Simulation summary

Si₀.₅Ge₀.₅(100) with Si–OH and Ge–H on every dimer, alternating sides along the dimer row, Hf atom (in Cl3Hf; bonded to 3 Cl, and to O of the surface) of the adsorbed product of the step O-H* + HfCl4 → O-HfCl3* + HCl, coverage 0.82 per nm² by r²SCAN on r²SCAN+rVV10 geometries (remark: one random arrangement of the alloy; the product may have lower forms) → initial-state Bader charge of Hf (no core hole) 2.39 e
Ta₂N in P3̄1m, solute Au atoms, rich limits set by the pure elements or spontaneous vacancies, ignoring other compounds by RPBE on r²SCAN geometries (remark: not checked against measurements) → equilibrium Ea for interstitial diffusion from the ground-state site, Ta-rich 5.34 eV, equilibrium Ea for interstitial diffusion from the ground-state site, N-rich 6.51 eV
low quartz (SiO₂), Cr(Si), charge -2, spin 2, about C2 symmetry, nucleus: O with 2 Si at 1.60 to 1.61 Å, 3.57 Å from the atom with the most spin, mean of 4 alike by HSE06 → isotropic part of the ¹⁷O hyperfine tensor -0.48 MHz, ¹⁷O dipolar hyperfine coupling T (A∥ = a_iso + 2T) -0.27 MHz, CQ(¹⁷O) -5.62 MHz, η_EFG 0.14, net spin within the atom's Voronoi cell 0.005 electrons, l = 1 component of the spin population in the atom's PAW sphere 0.001 electrons
asymmetric 42° grain boundary (1 0 0)/(3 2 0) in δ-Ni2Si by PBEsol + Landauer transport (remark: the same calculation in r2SCAN missed its lab check on pure metals' clean boundaries; may depend on the cell's size; a form of nearly equal energy has another resistance; may not be converged) → specific resistance 1.93 fΩ m², average electron reflection coefficient, incident from the (1 0 0) grain 56.9 %, average electron reflection coefficient, incident from the (3 2 0) grain 56.5 %, Landauer conductance per unit area 0.2933 ×10¹⁵ S/m²
Y₂Ni₁₂As₇ in P6̄, r2SCAN structure by PBEsol + Boltzmann transport with a constant relaxation time (remark: the same calculation in r2SCAN missed its lab check on Hall coefficients for a constant mean free path; so anisotropic that a polycrystal's value can lie far from the mean) → ordinary low-field Hall coefficient RH for B ∥ a at 295 K (negative for electrons) 3.79 ×10⁻¹⁰ m³/C, 295 K low-field ordinary Hall coefficient (B along c, electrons negative, holes positive) 9.28 ×10⁻¹⁰ m³/C, ordinary ⟨RH⟩ (295 K, B → 0, orientation average) 5.62 ×10⁻¹⁰ m³/C
wurtzite GaN co-doped with Sr (4.17% of cation sites) and Ti (4.17% of cation sites), stress-free, one quasi-random Ga44Sr2Ti2N48 cell by HSE06 (remark: the same calculation in r2SCAN+rVV10 missed its lab check) → in-plane optical dielectric constant (perpendicular to c) 5.27, optical dielectric constant along the c-axis 5.43
O vacancy with one H inside, in amorphous InZnO (cation ratio In:Zn = 1:3) by HSE06 (relaxed in HSE06) (remark: a learned potential made the glass; not checked against measurements; leaves out levels buried in the valence band; some of its traps are shallow in r2SCAN, and may ionise in a larger cell) → site-to-site standard deviation of the filled Kohn-Sham defect level, q = -1 0.25 eV
amorphous In-Zn-O with In:Zn = 1:2, Zn atom (neighbours O at 1.93, 1.97 and 1.99 Å; H at 1.60 Å; nearest metal In at 2.82 Å; 1.6 Å from the defect) at interstitial H (charge -1; as H on metal; nearest metals Zn at 1.6 Å, In at 2.0 Å, Zn at 2.3 Å, Zn at 2.8 Å and In at 3.3 Å) by HSE06 on r²SCAN geometries (remark: such values missed their lab check; a learned potential made the glass; usually not the lowest form at this charge) → ⁶⁷Zn quadrupolar coupling constant C_Q 16.5 MHz, quadrupolar asymmetry 0.88
reaction TaCp(CO)4* → TaCp(CO)3* + CO* on Al-terminated Al3Ta(110) by RPBE//rev-vdW-DF2 → Ea,app (from the gas-phase reactant) 1.37 eV
amorphous Al2O3 with 7.2 OH per nm², tricarbonyl(cycloheptatriene)molybdenum adsorbed on a full inhibitor layer of acetic acid (bound by AcOH + OH* → C2H3O2* + H2O; 5.4 per nm²), 1.11 nm² cell by transition-state theory on HSE06-D3(BJ)//r²SCAN+rVV10 (remark: not checked against measurements; one patch of a glass that a learned potential made; the reference layer relaxed to a lower form; the slab has a lower form; with estimated vibrations) → Arrhenius activation energy for molecular desorption (250 °C) 0.61 eV, log10 of the molecular desorption rate constant in s⁻¹ at 150 °C 10.7, log10 of the molecular desorption rate constant in s⁻¹ at 250 °C 12.1, log10 of the molecular desorption rate constant in s⁻¹ at 350 °C 13.0
decomposition of chemisorbed or physisorbed TiF₂ to surface-bound TiF and F on N/Ti-terminated TiN(100) by harmonic transition-state theory on r²SCAN+rVV10//rev-vdW-DF2 (remark: the same calculation in rev-vdW-DF2 missed its lab check on barriers) → log10 of the rate constant of the forward reaction in s⁻¹ at 200 °C -4.3, log10 of the rate constant of the forward reaction in s⁻¹ at 300 °C -1.2, log10 of the rate constant of the forward reaction in s⁻¹ at 400 °C 1.0, common logarithm of the rate constant of the back reaction in s⁻¹ per site, at 300 °C and unit coverages 12.3
amorphous multicomponent oxide with In, Ga and Zn cations in a mole ratio of 2:2:1, O atom (bonded to 3 In and 1 Ga at 2.09 to 2.29 Å), defect-free, quenched sample 5 by HSE06 on r²SCAN geometries (remark: such values missed their lab check; a learned potential made the glass) → ¹⁷O quadrupole coupling constant (C_Q) -2.23 MHz
an adlayer of atomic Br on Si-terminated Mo5Si3(110), 1.01 nm² cell by harmonic free energies on r²SCAN+rVV10//rev-vdW-DF2 (remark: not checked against measurements; rough, and ignores reactions) → θeq(200 °C, 10 Pa Br₂) 8.0 per nm², θeq(300 °C, 10 Pa Br₂) 7.0 per nm², θeq(400 °C, 10 Pa Br₂) 7.0 per nm²
polar orthorhombic HfO₂ in Pca2₁, Oᵢ–Si(Hf), in its lowest form at each charge by HSE06 (remark: the supercell may bias an open shell's anisotropy; not checked against measurements) → change in formation energy per unit tensile biaxial strain in the (001) plane for charge state +1 with the Fermi level at the valence band maximum -206 meV/%, strain derivative of the defect formation energy under uniaxial tension along [100], charge state +1, Fermi level at the VBM -117 meV/%
gaseous PtOCl⁺, triplet, cation of: chlorooxoplatinum by r²SCAN-D4//ωB97X-D3(BJ) (remark: the singlet is spin-contaminated, so the true gap is probably about twice this) → S–T gap E_singlet − E_triplet (without ZPVE) 0.21 eV
initially unpassivated silver (111) surface with iodine adsorbed to an areal density of 3.5 atoms/nm², reaction HI(g) → I(surface) + 1/2 H2(g), 0.86 nm² cell by RPBE//r²SCAN+rVV10 (remark: r2SCAN+rVV10 missed its lab check) → coverage-averaged reaction energy, 0 → this coverage -0.98 eV
amorphous SiCN:H with a hydrogen content of 39 at.% (simulation cell Si₃₆N₂₂C₂₈H₅₄), one triplet O2 molecule, at one cell's bottleneck, centred 1.9 Å from the nearest atom of the undisturbed glass, closest contact O to H 2.30 Å by r²SCAN on r²SCAN+rVV10 geometries (remark: not checked against measurements; the glass is a bond-switching model; the search can miss sites where the gas takes an electron or reacts) → activation energy for permeation, from the gas phase to the top of the easiest path through the glass 0.21 eV, activation energy for diffusion, from the most stable site to the top of the easiest path through the glass 0.30 eV
zinc-blende AlAs in F-43m, Ge on As's site, charge -1 by r²SCAN → distance between Ge and its 4 nearest Al neighbours 2.41 Å, Ge–Al stretching force constant for the 4 nearest Al neighbors 7.4 eV/Å²
clean Mo(110) vs. a-Si₃N₄, σ(NH₂) = 4.3 nm⁻², σ(NH) = 4.3 nm⁻², initial uptake of tricarbonyl(cycloheptatriene)molybdenum after the inhibitor pyridine (100 Pa; a full layer wherever it stays), precursor at 10 Pa by transition-state theory on optB88-vdW//r²SCAN+rVV10 (no better than guessing on published processes) (remark: r2SCAN+rVV10 missed its lab check on sticking probabilities; first steps on ideal surfaces, not a film's selectivity; one patch of a glass that a learned potential made; the slab has a lower form; this approach missed its lab check on selectivity; uptake on Mo(110) is rough) → base-10 logarithm of the uptake rate on Mo(110) relative to Si₃N₄ at 150 °C -27.4, base-10 logarithm of the uptake rate on Mo(110) relative to Si₃N₄ at 250 °C -22.5, base-10 logarithm of the uptake rate on Mo(110) relative to Si₃N₄ at 350 °C -19.2
Si(110), with one H on each top Si atom, C atom (in C2H5O2; bonded to H, 2 O and C) of reacted acetic acid (turned into C2H5O2 (with H from the slab, on Si)), coverage 0.80 per nm² by r²SCAN on r²SCAN+rVV10 geometries (remark: other products may be lower) → initial-state Bader charge of C (no core hole) 1.04 e, net Bader charge of the core-ionized carbon atom, core-hole charge included -0.06 e, number of electrons gained by the adsorbate on core-hole formation from Bader analysis, which overestimates the charge transfer 0.17
the 180° domain wall on (10-10) in wurtzite Al0.926Mg0.037Ti0.037N, the zigzag inversion boundary IDB*, one random arrangement of 216 sites by r²SCAN+rVV10 → a-axis lattice parameter (single domain) 3.121 Å, cell length c (monodomain) 4.982 Å
gas-phase ion-pair dissociation e⁻ + GeBr₂I₂ → GeBr₂I⁺ + I⁻ + e⁻ by PBE0-D3(BJ)//ωB97X-D3(BJ) (remark: not checked against measurements) → thermochemical onset at 0 K 7.34 eV
ε1-Cu3Ge in Pmmn, with the a axis shorter than b by r²SCAN + Boltzmann transport (remark: this method missed its lab check) → λa at 295 K, electron mean free path from (ρλ)_a/ρph,a 14.0 nm, electron mean free path in the b direction at 295 K, as the ρλ product over the electron-phonon resistivity 12.3 nm, phonon-limited electron mean free path at 295 K along the c axis, calculated as ρλ divided by the phonon-limited resistivity 12.0 nm, current-weighted electron mean free path along the a axis at 295 K 14.6 nm, current-weighted electron mean free path along the b axis at 295 K 12.8 nm, electron mean free path along [001], weighted by contribution to the current, at 295 K 12.6 nm
native oxide of molybdenum, modeled as amorphous MoO₃ with 4.1 OH per nm², reaction O-H* + HfCp2Me2 → O-Hf(C5H5)Me2* + CpH (HfCp2Me2 = bis(cyclopentadienyl)dimethylhafnium), 1.46 nm² cell by optB88-vdW//r²SCAN+rVV10 (remark: r2SCAN+rVV10 missed its lab check on barriers; from a constrained structure, not a true saddle; one patch of a glass that a learned potential made) → activation barrier from the adsorbed state 0.79 eV, apparent activation energy relative to the separated reactants -0.23 eV